Task: estimate the r2SCAN+D3(BJ) result for intermetallic K₂Au₃ (Immm, #71).
Answer: calculated bandgap 0.00 eV

Q: What does HSE give for AgSbBr₄ (P2/m, #10) (at p = 1 GPa)?
A: The calculated bandgap is 1.84 eV.

When Sb2Se3 (phase not stated) is measured, the band gap is 1.2 eV (direct, approximate).
Task: estimate the HSEsol result for rhombohedral antimony(III) selenide (remark: doubtful: the step to a band edge, which was taken from another method's bands, may not hold here).
Answer: calculated bandgap 0.00 eV

Q: What does GGA-PBEsol give for gallium scandium oxide (Ga₃ScO₆) (R3, #146)?
A: The calculated bandgap is 3.30 eV.

Q: What does LAK give for Cs2CoSiO4 (Cmc21) (spins ferromagnetic)?
A: The calculated bandgap is 2.16 eV.

Q: What does r2SCAN+D3(BJ) give for caesium lead iodide (CsPbI₃) (Pm3̄m, #221) (keeping the CsPbBr₃ lattice)?
A: The calculated bandgap is 0.69 eV.

Q: What does HSE give for La₂OSe₂ (Pnma, #62) (keeping the Gd₂OSe₂ lattice)?
A: The calculated bandgap is 2.03 eV.

Task: estimate the HSE06@PBE result for ordered Ge₀.₂₅Si₀.₇₅O₂ (C2, #5) (at p = 12 GPa).
Answer: calculated bandgap 6.77 eV